Calculated properties

| Compound | Method | Remark | 0 K thermochemical limit for the reaction [eV] |
|---|---|---|---|
| dissociative electron attachment to gas-phase RuBr₂(CO)₂ yielding Br⁻ and RuBr(CO)₂ | B2GP-PLYP-D3(BJ)//ωB97X-D3(BJ) | not checked against measurements | -0.73 |
| gas-phase dissociative ionization e⁻ + ZnMe(SiCl3) → ZnMe⁺ + SiCl3 + 2 e⁻ | B2GP-PLYP-D3(BJ)//ωB97X-D3(BJ) | not checked against measurements | 10.31 |